When neutral antisite iron on the palladium sublattice (Fe<sub>Pd</sub>) in tetragonal FeCoPd in I4mm (27-atom supercell) is calculated with PBE, the average outward relaxation of the first-neighbor shell around the defect is -0.035 Å and the maximum host-atom displacement Δr<sub>max</sub> is 0.081 Å.

We ran PBEsol on a neutral vacant gallium site (Va<sub>Ga</sub>) in CuPt-ordered GaAlAs<sub>2</sub> in R3m (28-atom supercell) and found that its average outward relaxation of the first-neighbor shell around the defect is -0.276 Å and its maximum host-atom displacement Δr<sub>max</sub> is 0.294 Å.